Crystal  Space group  Theory  CBM effective mass [mₑ]
C10H6N2O4S2  P21/c  r²SCAN+rVV10  5.40
C13H12Cl2O6Zn  P-1, #2  r²SCAN+rVV10  5.80
B8 BeSe  -  r2SCAN  0.38
Cs2MgS2  Ibam, #72  r²SCAN+rVV10  0.34